Task: estimate the r2SCAN result for monoclinic Nb₂TiCN₂ in Pm.
Answer: average distance d_avg from Nb to the 3 nearest atoms 2.112 Å